Calculated properties

Zn substituting for Al at the Σ3 (112)[1-10] symmetric tilt grain boundary in CsCl-type RuAl, one solute atom per 0.87 nm² | DFT (PBEsol) (remark: not checked against measurements) | Δ(2γ_int) per solute atom in the Rice-Wang model, solute at its most stable site on either fracture surface (negative = embrittling): -0.29 eV
Rh_3 cluster adsorbed on Mo(110), putative global minimum, unreacted with the surface | DFT (PBEsol) (remark: the same calculation in r2SCAN+rVV10 missed its lab check) | −E_form per atom of the adsorbed cluster, relative to isolated adatoms (positive = stable): 0.13 eV | single-atom removal energy, referenced to an isolated adatom on the surface: 0.27 eV | energy per atom relative to the bulk metal: -0.24 eV | binding energy per atom relative to free atoms (positive = bound): 6.91 eV
α-cristobalite SiO2(101) with 4.9 single silanols per nm², O atom (in C4H12NO3Si; bonded to 2 O) of the adsorbed product of the step O-SiMe2(NMe2)* + O3 → O-SiMe2(NMeCH2-OOOH)* (earlier: SiMe2(NMe2)2 binds at O-H and loses NMe2 as HNMe2), coverage 0.61 per nm² | PBEsol ΔSCF on r²SCAN+rVV10 geometries (remark: its lab check passed, but had no case like this; the product may have lower forms; less sure, as electrons probably drifted into a level that the hole pulls down) | O 1s BE (vs. E_vac of the adsorbate-free surface, one-point calibration to experiment): 540.87 eV | O 1s relative binding energy (substrate line set to zero): 2.93 eV
gas-phase reaction ReCp(CO)2(CNMe) → ReCp(CO)(CNMe) + CO, CNMe: methyl isocyanide | a collision-limit estimate on ωB97M-V//PBE0-D3(BJ) (remark: not checked against measurements; a ground state's spin is unsure) | log10 of an upper bound on the high-pressure rate constant in s⁻¹ at 200 °C: -13.3 | log10 of an upper bound on the high-pressure rate constant in s⁻¹ at 300 °C: -7.9 | log10 of an upper bound on the high-pressure rate constant in s⁻¹ at 400 °C: -4.1
gaseous GaH(OtBu), name: (tert-butoxo)hydridogallium | ωB97M-V//ωB97X-D3(BJ) (remark: not checked against measurements) | vertical IP: 7.79 eV | first adiabatic ionization energy: 6.68 eV | vertical electron affinity EA_v: 1.02 eV | EA_ad: 1.56 eV | E(neutral) − E(anion) at the anion's equilibrium geometry: 2.03 eV
wurtzite AlN co-doped with Be (12.5% of cation sites) and Hf (12.5% of cation sites), stress-free, Al36Be6Hf6N48 SQS supercell, one configuration, monodomain | r2SCAN meta-GGA (remark: the same calculation in r2SCAN+rVV10 missed its lab check) | piezoelectric coefficient d33: 12.0 pm/V | piezoelectric coefficient d31: -4.6 pm/V | piezoelectric coefficient d15: -1.6 pm/V | clamped-film piezoelectric coefficient d33,f along c: 7.93 pm/V
diamond cubic Si (space group #227), N_i, minimum-energy configuration at every charge state | DD-r²SCAN | charge-state +1 relaxation volume, Fermi level pinned to the valence band edge: 6.1 Å3 | trace of the relaxation volume tensor for q = +1, EF at the CBM: 3.4 Å3 | lowest (most negative or least positive) strain derivative of the formation energy among defect orientations, (001) biaxial tension, charge state +1, Fermi level at the valence band maximum: -135 meV/% | biaxial strain coefficient of the defect formation energy ((001) plane, tensile positive), highest value over all orientations, charge state +1, Fermi energy at the valence-band edge: 125 meV/% | strain derivative of the defect formation energy for uniaxial stress along [110] (tensile strain positive), charge state +1, EF at the VBM, minimum over defect orientations: -63 meV/% | max. dE_f/dε over orientations (uniaxial stress ∥ [110], tensile ε > 0, q = +1, EF = E_VBM): 135 meV/%
gaseous Ni(CO)3(PF3) | PBE0-D3(BJ) | magnitude of the dipole moment: 0.43 D | E(HOMO): -7.75 eV | computed HOMO-LUMO energy gap: 6.46 eV | ZPVE: 91.8 kJ/mol | standard-state entropy at 298 K: 465 J/(mol K) | harmonic frequency of the mode with the highest IR intensity: 2149 cm-1
BC(ads) on CoAl(110) with Al/Co termination | rev-vdW-DF2 | q_Bader(ads): -1.60 e | Δφ on adsorption at 0.91 nm² per adsorbate: 0.13 eV | highest-frequency harmonic mode of the adsorbate: 1151 cm-1
SnBr4 adsorbed on hydroxylated α-Al2O3(0001), with 15.3 bridging OH per nm², coverage 0.73 per nm², intact | r²SCAN+rVV10 (remark: not checked against measurements; a bond of the surface opens) | adsorption energy E_ads (negative = exothermic): -0.88 eV
*BH2 → *BH + *H over Ir(211) | optB88-vdW//rev-vdW-DF2 (remark: the same calculation in rev-vdW-DF2 missed its lab check) | forward barrier Ea,fwd, referenced to the adsorbed reactant: 0.04 eV
BN (space group #186), cubic stacking band of 4 layers on (0001), both boundaries taken together | PBEsol on r²SCAN geometries | electron potential-energy step across the fault, towards the cation face: -0.172 eV